Calculated properties

- amorphous 1:1:4 indium-gallium-zinc oxide, hydroxyl's O at interstitial H (charge +1): HSE06 on r²SCAN geometries (remark: such values missed their lab check; a learned potential made the glass; some sites include a lasting rearrangement of the glass) size of the quadrupole coupling C_Q of ¹⁷O (mean over 15 sites) 5.08 MHz, size of the quadrupole coupling C_Q of ¹⁷O (lowest of 15 sites) 3.93 MHz, size of the quadrupole coupling C_Q of ¹⁷O (highest of 15 sites) 7.29 MHz, scatter (1σ) of the size of the quadrupole coupling C_Q of ¹⁷O (over 15 sites) 0.87 MHz, size of the quadrupole coupling C_Q of ¹⁷O (mean over the 3 sites where it's bonded to 1 Ga and 2 Zn) 5.09 MHz, size of the quadrupole coupling C_Q of ¹⁷O (mean over the 4 sites where it's bonded to 1 In and 2 Zn) 4.64 MHz
- a-InGaZnO4 (cooling rate 270 K/ps), O atom (of those within 4 Å) whose 1s level changes most at an O vacancy holding one H (charge -1; with two electrons trapped on metals): LAK on r²SCAN geometries (remark: such values missed their lab check; a learned potential made the glass; most sites may ionize in a larger cell; some sites aren't minima in HSE06; most sites include a lasting rearrangement of the glass; most sites are probably less stable than at charge +1) size of the quadrupole coupling C_Q of ¹⁷O (mean over 22 sites) 3.79 MHz, size of the quadrupole coupling C_Q of ¹⁷O (lowest of 22 sites) 2.09 MHz, size of the quadrupole coupling C_Q of ¹⁷O (highest of 22 sites) 5.64 MHz, scatter (1σ) of the size of the quadrupole coupling C_Q of ¹⁷O (over 22 sites) 1.05 MHz, size of the quadrupole coupling C_Q of ¹⁷O (mean over the 3 sites where it's bonded to 1 In and 2 Ga) 3.98 MHz, size of the quadrupole coupling C_Q of ¹⁷O (mean over the 3 sites where it's bonded to 1 In, 1 Ga and 1 Zn) 4.03 MHz